Calculated properties

compound & system & functional & remark & result \\
\hline
NiAl (110), bare & reaction HfCp(NMe2)3 → Hf(C5H5)(NMe2)2* + NMe2* (HfCp(NMe2)3 = (cyclopentadienyl)tris(dimethylamido)hafnium), 0.92 nm² cell & r2SCAN+rVV10 & crowded by its periodic images; the saddle may be that of another motion & q_Bader of the reacting Al atom at the transition state 1.89 e; q_Bader of the reacting Hf atom at the transition state 2.16 e; q_Bader of the reacting N atom at the transition state -1.38 e \\
TiN (100), bare & reaction NiCp2 → C10H9Ni* + H* (by C-H scission, with the H going to the surface's N; NiCp2 = bis(cyclopentadienyl)nickel), 1.16 nm² cell & rev-vdW-DF2//r2SCAN+rVV10 & not checked against measurements & reaction energy from the separated reactants to the adsorbed products -1.09 eV \\
amorphous Al2O3 surface bearing 7.2 OH groups per nm² & reaction [C6H5N]H* + MoO2(acac)2 → [C6H5N]MoO2(acac)* + Hacac (MoO2(acac)2 = bis(acetylacetonato)dioxomolybdenum) at a full inhibitor layer of aniline (bound by aniline + OH* → C6H6N* + H2O; 4.5 per nm²), less one molecule per cell,, 1.11 nm² cell, gas at 10 Pa & transition-state theory on optB88-vdW//r2SCAN+rVV10 & not checked against measurements; one patch of a glass that a learned potential made; the slab has a lower form; with estimated vibrations & log10 of the rate constant of the reverse reaction in s⁻¹ at 250 °C -0.2; log10 of the rate coefficient for desorption of the gaseous product in s⁻¹ at 250 °C 12.6; log10 of the reaction probability per surface collision at 250 °C -12.8 \\
(2×2)-O/Ru(0001) with 1/4 ML of O at hcp sites & reaction Ru(EtCp)2 → C14H17Ru* + H* (by C-H scission, with the H going to the surface's O; Ru(EtCp)2 = bis(ethylcyclopentadienyl)ruthenium) at a full inhibitor layer of butanethiol (bound by BuSH → C4H9S* + ½ H2; 5.7 per nm²), less one molecule per cell,, 1.76 nm² cell & r2SCAN+rVV10 & not checked against measurements; from a constrained structure, not a true saddle; the inhibitors move aside, over an unknown barrier; the reference layer relaxed to a lower form & transition-state energy referenced to the reactants at infinite separation 2.96 eV; activation barrier from the adsorbed state 3.57 eV; E_TS(inhibited) − E_TS(uninhibited), each at its best site 3.77 eV \\
hydroxylated monoclinic ZrO2(-111), with 4.5 bridging OH per nm², carrying the product of O-H* + Ru(cymene)(chd) → O-Ru(cymene)(chd·H)* & reaction Ru(cymene)(chd·H)* + H2 → RuH(cymene)(chd·H)* + H* (with that H on an atom that held the fragment), 1.33 nm² cell, gas at 10 Pa & transition-state theory on optB88-vdW//r2SCAN+rVV10 & not checked against measurements; a lower path may exist; the product can fall back, so it assumes a further step that takes 1 s; with estimated vibrations & base-10 logarithm of the per-site net rate in s⁻¹ at 150 °C, assuming no competing reactions -11.4; base-10 logarithm of the per-site net rate in s⁻¹ at 250 °C, assuming no competing reactions -11.2; base-10 logarithm of the per-site net rate in s⁻¹ at 350 °C, assuming no competing reactions -11.2; base-10 logarithm of the per-site net rate in s⁻¹ at 450 °C, assuming no competing reactions -11.1 \\
bare Cu(111) & reaction [CH3O3S]* + Ru(tmm)(CO)3 → [CH3O3S]Ru(tmm)(CO)2* + CO (Ru(tmm)(CO)3 = tricarbonyl(trimethylenemethane)ruthenium) at a full inhibitor layer of methanesulfonic acid (bound by MeSO3H → CH3SO3* + ½ H2; 5.4 per nm²), 1.48 nm² cell, gas at 10 Pa & transition-state theory on r2SCAN+rVV10 & not checked against measurements; the reference layer relaxed to a lower form; with estimated vibrations & k_B T² d ln k_des/dT for the gaseous product at 250 °C 0.19 eV; log10 of the frequency factor for desorption of the gaseous product in s⁻¹ at 250 °C 14.5; log10 of the rate coefficient for desorption of the gaseous product in s⁻¹ at 250 °C 12.6 \\
bare W(110) & reaction MoO2(acac)2 → MoO(acac)2* + O* (MoO2(acac)2 = bis(acetylacetonato)dioxomolybdenum) at a full inhibitor layer of acetylacetone (enol) (bound by Hacac → C5H7O2* + ½ H2; 2.7 per nm²), 1.48 nm² cell & optB88-vdW//r2SCAN+rVV10 & not checked against measurements; other bonds change too; the inhibitors move aside, over an unknown barrier & reaction energy from the separated reactants to the adsorbed products -1.26 eV \\
amorphous HfO2 surface bearing 6.7 OH groups per nm² & 1-octanethiol adsorbed, 2.39 nm² cell, gas at 10 Pa & transition-state theory on ωB97M-V//r2SCAN+rVV10 & not checked against measurements; one patch of a glass that a learned potential made & log10(equilibrium coverage) of the molecularly adsorbed species at 250 °C, as a fraction of sites and with reactions neglected -0.5 \\
β-Si3N4(0001) with 6.0 OH and 6.0 NH per nm², carrying the product of O-H* + Mo(PhEt)2 → O-Mo(PhEt)(PhEt·H)* & reaction Mo(PhEt)(PhEt·H)* + H2 → Mo(PhEt·H)(H2)* + PhEt (with the co-reactant's H-H bond parted), 1.50 nm² cell, gas at 10 Pa & transition-state theory on HSE06-D3(BJ)//r2SCAN+rVV10 & not checked against measurements; a lower path may exist; from a constrained structure, not a true saddle; the adsorbed product is no minimum; the products lie above the transition state; the reference surface relaxed to a lower form; the slab has a lower form; the surface rearranged as it relaxed; with estimated vibrations & base-10 logarithm of the per-site net rate in s⁻¹ at 150 °C, assuming no competing reactions -8.1; base-10 logarithm of the per-site net rate in s⁻¹ at 250 °C, assuming no competing reactions -6.0; base-10 logarithm of the per-site net rate in s⁻¹ at 350 °C, assuming no competing reactions -4.6; base-10 logarithm of the per-site net rate in s⁻¹ at 450 °C, assuming no competing reactions -3.5 \\
amorphous SiO2 surface bearing 4.1 OH groups per nm² & reaction [C10H22Si]H* + RuO4 → [C10H22Si]ORuO2(OH)* at a full inhibitor layer of (dimethylamino)dimethyl(octyl)silane (bound by SiMe2(nOct)(NMe2) + H* → SiC10H23* + C2H7N; 2.8 per nm²), less one molecule per cell,, 1.45 nm² cell & HSE06-D3(BJ)//r2SCAN+rVV10 & not checked against measurements; one patch of a glass that a learned potential made; the reference layer relaxed to a lower form; the slab has a lower form & reaction energy from the separated reactants to the adsorbed products -1.92 eV \\
amorphous InGaZnO4 surface bearing 6.9 OH groups per nm² & reaction Ru(PhEt)(Et-chd) → Ru(PhEt)* + Et-chd (Ru(PhEt)(Et-chd) = (1-ethyl-1,4-cyclohexadiene)(ethylbenzene)ruthenium), 1.16 nm² cell, gas at 10 Pa & transition-state theory on r2SCAN+rVV10 & this method missed its lab check on sticking probabilities; a lower path may exist; crowded by its periodic images; one patch of a glass that a learned potential made; the saddle may be that of another motion; the slab has a lower form; with estimated vibrations & base-10 logarithm of the per-site net rate in s⁻¹ at 150 °C, assuming no competing reactions -6.6; base-10 logarithm of the per-site net rate in s⁻¹ at 250 °C, assuming no competing reactions -5.5; base-10 logarithm of the per-site net rate in s⁻¹ at 350 °C, assuming no competing reactions -4.8; base-10 logarithm of the per-site net rate in s⁻¹ at 450 °C, assuming no competing reactions -4.3 \\
hydroxylated rutile SnO2(110) (4.7 terminal and 4.7 bridging OH per nm²) & MoCl5 adsorbed on a full inhibitor layer of (dimethylamino)trimethylsilane (bound by SiMe3(NMe2) + H* → SiC3H9* + C2H7N; 2.3 per nm²), 1.29 nm² cell & transition-state theory on HSE06-D3(BJ)//r2SCAN+rVV10 & not checked against measurements; sensitive to the slab's thickness; with estimated vibrations & log10(k_des/s⁻¹) for molecular desorption at 250 °C 12.9 \\
amorphous MoO3 with 4.1 OH per nm² (a model of molybdenum's native oxide), carrying the product of Ru(cymene)(chd) → Ru(cymene)* + chd & reaction Ru(cymene)* + H2 → Ru(H2)* + cymene, 1.46 nm² cell, gas at 10 Pa & transition-state theory on rev-vdW-DF2//r2SCAN+rVV10 & not checked against measurements; a lower path may exist; from a constrained structure, not a true saddle; includes a rearrangement of the surface; one patch of a glass that a learned potential made; the precursor's own reaction is doubtful; with estimated vibrations & k_B T² d ln k/dT for the reaction from the adsorbed state at 250 °C 1.33 eV; log10[k(250 °C)/s⁻¹] for the adsorbed precursor state reacting 1.4 \\
clean tantalum (110) surface & reaction Hf(NMe2)4 → C8H23HfN4* + H* (by C-H scission; Hf(NMe2)4 = tetrakis(dimethylamido)hafnium), 1.23 nm² cell & rev-vdW-DF2//r2SCAN+rVV10 & not checked against measurements & energy change from isolated reactants to adsorbed products, surface annealed -4.23 eV \\
Cu2O(100) with 5.6 bridging OH per nm² (a model of copper's native oxide), carrying the product of Mo(C6H6)2 → C12H11Mo* + H* (by C-H scission) & reaction Mo(C6H6)(C6H5)* + H2 → Mo(C6H5)(H2)* + C6H6 (with the co-reactant's H-H bond parted), 1.43 nm² cell & rev-vdW-DF2//r2SCAN+rVV10 & not checked against measurements; the precursor's own reaction is doubtful & reaction energy to the fully separated products, referenced to the separated reactants 1.41 eV \\
Si(100)-(2×1), with one H on each dimer atom, carrying the product of Mo(cht)(CO)3 → Mo(cht)(CO)2* + CO & reaction Mo(cht)(CO)2* + H2 → MoH(CO)2(cht·H)* (and then MoC9H10O2 leaves to the gas), 1.18 nm² cell, gas at 10 Pa & transition-state theory on optB88-vdW//r2SCAN+rVV10 & not checked against measurements; with estimated vibrations & k_B T² d ln k/dT for the reaction from the adsorbed state at 250 °C 1.09 eV; log10[k(250 °C)/s⁻¹] for the adsorbed precursor state reacting 0.5; log10 of the rate constant of the reverse reaction in s⁻¹ at 250 °C 9.7; log10 of the rate coefficient for desorption of the gaseous product in s⁻¹ at 250 °C 12.7; log10 of the reaction probability per surface collision at 250 °C -11.8 \\
clean rhodium (111) surface & RuO4 adsorbed, 0.99 nm² cell & optB88-vdW//r2SCAN+rVV10 & not checked against measurements; a bond of the adsorbed molecule is much longer than in the gas; its electronic state is in doubt; r2SCAN+rVV10's magnetism here may be an artefact & molecular ΔE_ads (negative for binding) -2.79 eV \\
non-crystalline RuO2 skin on Ru(0001) carrying 3.8 OH groups per nm² (native oxide of ruthenium, modelled) & reaction C6H6N* + H2O → aniline + OH* at a full inhibitor layer of aniline (bound by aniline + OH* → C6H6N* + H2O; 3.8 per nm²), 1.57 nm² cell & RPBE//r2SCAN+rVV10 & r2SCAN+rVV10 missed its lab check on layers' densities and losses; a higher saddle may lie on the way; its electronic state is in doubt; one patch of a glass that a learned potential made & activation barrier from the adsorbed state 1.27 eV; transition-state energy referenced to the reactants at infinite separation 1.16 eV \\
bare C54-TiSi2(001) & reaction C6H6N* + H2 → aniline + H* at a full inhibitor layer of aniline (bound by aniline → C6H6N* + H*; 4.5 per nm²), 1.57 nm² cell & RPBE//r2SCAN+rVV10 & r2SCAN+rVV10 missed its lab check on layers' densities and losses; other bonds change too; the slab has a lower form & reaction energy from the separated reactants to the adsorbed products 0.10 eV; reaction energy to the fully separated products, referenced to the separated reactants -0.06 eV; desorption energy of the gaseous by-product -0.16 eV \\
bare NiSi(010) slab cut from the Pnma cell with b as its shortest edge & reaction Hf(NMe2)4 → C8H23HfN4* + H* (by C-H scission; Hf(NMe2)4 = tetrakis(dimethylamido)hafnium) at a full inhibitor layer of aniline (bound by aniline → C6H6N* + H*; 2.7 per nm²), less one molecule per cell,, 1.13 nm² cell & r2SCAN+rVV10 & an unconfirmed saddle; the slab has a lower form & q_Bader of the reacting Ni atom at the transition state -0.24 e; q_Bader of the reacting Si atom at the transition state 1.09 e; q_Bader of the reacting C atom at the transition state 0.14 e; q_Bader of the reacting H atom at the transition state -0.06 e \\